Simulation summary

Au3AgIn3Sb2 (I-4m2) | r²SCAN | DOS within ~0.2 eV of E_F: 0.269 states/eV per atom
Hf3Ru4Sb (R-3m) | vdW-DF | DOS within ~0.2 eV of E_F: 0.835 states/eV per atom
CdSr2RhO5 (Immm), (001) biaxial strain, ε = -0.75% | r²SCAN | DOS within ~0.2 eV of E_F: 0.252 states/eV per atom | total energy per atom referenced to zero strain: 1.450 meV per atom | mean in-plane stress σ_∥ (positive = tensile): -1.977 GPa
inverse perovskite La3InO | PBEsol | DOS within ~0.2 eV of E_F: 0.605 states/eV per atom